r2SCAN meta-GGA run on tetragonal Fe2CaSiP in I4mm finished: volume = 14.6 Å³ per atom
HSE06 hybrid DFT run on monoclinic NaHTe in P21/m finished: volume = 24.3 Å³ per atom
PBEsol+DMFT run on FeNi3B2 in Fmm2 (remark: not the ground state) finished: largest lasting moment of a d shell in the paramagnet = 1.129 μB, largest instantaneous moment of a d shell = 2.035 μB, mass enhancement of the quasiparticles = 2.103
HISS run on rhombohedral Cd2RbBO3BrCl in R3 finished: bulk modulus = 25 GPa
HSE06 hybrid DFT run on monoclinic Cd3Mg2Se3S2 in Cm finished: calculated band gap = 2.40 eV
DFT (PBEsol) run on trigonal Ga2Ir2YMg in P-3m1 finished: elastic constant C33 = 131.0 GPa, elastic constant C44 = 62.37 GPa, Drude plasma energy (mean over directions) = 3.956 eV, Drude plasma energy (in the basal plane) = 4.468 eV, Drude plasma energy (along c) = 2.650 eV, resistivity times mean free path, ρλ (mean over directions) = 20.49 10⁻¹⁶ Ω m²
LAK run on orthorhombic V2HfC in Cmmm, at the lattice parameters of HfTi2C finished: spin polarisation near the Fermi level = 24.96 %, largest spin moment on one atom = 0.423 μB
r2SCAN meta-GGA run on tetragonal silver gallium ditelluride in I-42d, (110)-plane biaxial strain: -3% finished: energy relative to the unstrained cell = 13.50 meV/atom, mean in-plane stress, positive in tension = -2.346 GPa